DFT results

Q: What does r²SCAN with HSE06 band edges give for the 3C-SiC(110)/IrSn₂ interface (remark: this method failed its lab check)?
A: The n-SBH is 0.85 eV and the p-SBH is 1.38 eV.

Q: What does r²SCAN+rVV10 with HSE06 band edges give for Ag(001) on BaO(001) (rock salt structure)?
A: The n-SBH is 1.89 eV.

Q: What does r²SCAN+rVV10 with HSE06 band edges give for HfB₁₂(110) (Fm3̄m)/RbNdS₂(101̄4) (R3̄m) (remark: this method failed a lab check: a barrier's change between two metals on one substrate; 4f levels left out)?
A: The n-SBH is 0.28 eV and the p-SBH is 2.80 eV.

Q: What does r²SCAN with HSE06 band edges give for the AlN(0001̄)/RhO₂ interface (remark: this method failed its lab check)?
A: The n-SBH is 2.94 eV and the p-SBH is 2.67 eV.

Q: What does r²SCAN+rVV10 with HSE06 band edges give for P21212 Pd7Se4(110) on R3m MoS2(0001) (remark: this method failed a lab check: a barrier's change between two metals on one substrate)?
A: The n-SBH is 0.65 eV and the p-SBH is 0.77 eV.

Q: What does r²SCAN with HSE06 band edges give for the 6H-SiC(0001)/TiGe₂ interface (remark: this method failed its lab check)?
A: The n-SBH is 0.80 eV and the p-SBH is 2.11 eV.

Task: estimate the r²SCAN with HSE06 band edges result for the InP(110)/Li interface (remark: this method failed a lab check: a barrier's change between two contacts on one III–V crystal; this method failed a lab check: a barrier's change between two nitrides or other such compounds on Si or Ge).
Answer: n-SBH -0.73 eV and p-SBH 2.06 eV

Q: What does r²SCAN with HSE06 band edges give for the 6H-SiC(0001̄)/OsO₂ interface (remark: this method failed its lab check)?
A: The n-SBH is 2.07 eV and the p-SBH is 0.84 eV.

Task: estimate the r²SCAN+rVV10 with HSE06 band edges result for Ag(111) (Fm3̄m)/CrI₃(0001) (R3̄) (remark: this method failed a lab check: a barrier's change between two metals on one substrate).
Answer: n-SBH 0.55 eV and p-SBH 0.92 eV

Task: estimate the r²SCAN+rVV10 with HSE06 band edges result for Cr(110) bonded to fluorite-structured CaF₂(111).
Answer: n-SBH 2.83 eV

Q: What does r²SCAN with HSE06 band edges give for the SiGe(100)/Sc₃RuC₄ interface (remark: this method failed its lab check)?
A: The n-SBH is 0.40 eV and the p-SBH is 0.63 eV.

Task: estimate the r²SCAN with HSE06 band edges result for the β-Ga₂O₃(100)/ZrB₂ interface (remark: this method failed its lab check).
Answer: n-SBH 0.18 eV and p-SBH 4.00 eV

Task: estimate the HSE06 result for Al substituting for Si at the ZrSi₂(010)/Si(001) interface (1.69 × 10¹⁴ atoms per square centimeter) (remark: an idealized interface; the same calculation in r2SCAN failed its lab check).
Answer: n-type Schottky barrier height 0.42 eV and Schottky barrier height to p-type material, φBp 0.73 eV

Q: What does r²SCAN with HSE06 band edges give for the SiGe(100)/ErGa₂ interface (remark: this method failed its lab check; 4f levels left out)?
A: The n-SBH is 0.25 eV and the p-SBH is 0.78 eV.

Task: estimate the r²SCAN with HSE06 band edges result for the Si(111)/Nb₅Si₃ interface, with Se segregated at the interface (remark: this method failed its lab check).
Answer: n-SBH 0.31 eV and p-SBH 0.81 eV

Q: What does r²SCAN with HSE06 band edges give for the c-BN(110)/VB interface (remark: this method failed its lab check)?
A: The n-SBH is 3.16 eV and the p-SBH is 2.62 eV.

Task: estimate the HSE06 result for P_Si substitutional impurity at the TiN(111)∥Si(111) interface (1.95 × 10¹⁴ atoms per square centimeter) (remark: an idealized interface; the same calculation in r2SCAN failed its lab check).
Answer: n-type Schottky barrier height 0.19 eV and Schottky barrier height to p-type material, φBp 0.96 eV

Measurements on Pt on SiO2 (amorphous) find a Schottky barrier for electrons of 4.4 eV (film).
Task: estimate the r²SCAN+rVV10 with HSE06 band edges result for Pt(001) bonded to SiO₂(110) (rutile type).
Answer: n-SBH 4.50 eV

Task: estimate the r²SCAN+rVV10 with HSE06 band edges result for the PtTe₂/ML WSi₂N₄ junction (remark: this method failed a lab check: a barrier's change between two contacts, against spectra).
Answer: n-SBH 1.376 eV and p-SBH 1.318 eV

Q: What does r²SCAN with HSE06 band edges give for Zr3Cu4Si2 on AlGaSb2(110) (remark: this method failed its lab check)?
A: The n-SBH is 0.31 eV and the p-SBH is 0.54 eV.

Task: estimate the r²SCAN with hybrid band edges result for the a-Al₀.₆Si₀.₄O₁.₇–ML MoTe₂ interface (remark: a learned potential made the glass; this method failed its lab check).
Answer: conduction band step from MoTe₂ to Al₀.₆Si₀.₄O₁.₇ 1.752 eV and valence band step from Al₀.₆Si₀.₄O₁.₇ to MoTe₂ 5.015 eV

Task: estimate the r²SCAN+rVV10 with HSE06 band edges result for InTe(100) (Fm3̄m)/LaOF(001) (P4/nmm) (remark: this method failed a lab check: a barrier's change between two metals on one substrate).
Answer: n-SBH 3.48 eV and p-SBH 2.91 eV

Q: What does r²SCAN+rVV10 with HSE06 band edges give for Mo₅Si₃(101) (I4/mcm)/ZnPdF₆(011̄2) (R3̄) (remark: this method failed a lab check: a barrier's change between two metals on one substrate)?
A: The n-SBH is 0.49 eV and the p-SBH is 3.41 eV.

Task: estimate the r²SCAN+rVV10 with HSE06 band edges result for Fd-3m LaMg2(100) on Fm-3m NaF(100) (remark: this method failed a lab check: a barrier's change between two metals on one substrate).
Answer: n-SBH 1.88 eV and p-SBH 6.96 eV

Q: What does r²SCAN with HSE06 band edges give for ReSi on Si(001), with segregated B (remark: this method failed its lab check)?
A: The n-SBH is 0.72 eV and the p-SBH is 0.39 eV.

Experiment gives PtSi on Si a Schottky barrier for electrons of 0.85 eV (single crystal, n-type, 4e14 cm-3 doping) and a Schottky barrier for holes of 0.2 eV (300 K, back-sputtered surface, I-V).
Task: estimate the r²SCAN with HSE06 band edges result for the Si(111)/PtSi interface (remark: this method failed its lab check).
Answer: n-SBH 0.65 eV and p-SBH 0.47 eV

Q: What does r²SCAN+rVV10 with HSE06 band edges give for HfTe₃(101̄) (P2₁/m)/ZnF₂(100) (P4₂/mnm) (remark: this method failed a lab check: a barrier's change between two metals on one substrate)?
A: The n-SBH is 0.86 eV and the p-SBH is 5.30 eV.

Q: What does r²SCAN with HSE06 band edges give for the GaSb(110)/Nb₅Si₃ interface (remark: this method failed its lab check)?
A: The n-SBH is 0.34 eV and the p-SBH is 0.20 eV.

Task: estimate the r²SCAN+rVV10 with HSE06 band edges result for monolayer MoS2 on Sb(01-12) (remark: this method failed a lab check: a barrier's change between two contacts, against spectra).
Answer: n-SBH 0.307 eV and p-SBH 1.771 eV

Q: What does r²SCAN with hybrid band edges give for the a-Be₀.₈Hf₀.₂O₁.₂–GaN interface (remark: a learned potential made the glass; this method failed a lab check: barrier for electrons)?
A: The conduction band step from GaN to Be₀.₈Hf₀.₂O₁.₂ is 2.613 eV.

Task: estimate the r²SCAN+rVV10 with HSE06 band edges result for Os(0001) (P6₃/mmc)/AgCoO₂(0001) (P6₃/mmc) (remark: this method failed a lab check: a barrier's change between two metals on one substrate).
Answer: n-SBH 1.48 eV and p-SBH 1.32 eV

Q: What does r²SCAN+rVV10 with HSE06 band edges give for Mo(110) (Im3̄m)/YScO₃(100) (Pnma) (remark: this method failed a lab check: a barrier's change between two metals on one substrate)?
A: The n-SBH is 1.93 eV and the p-SBH is 4.37 eV.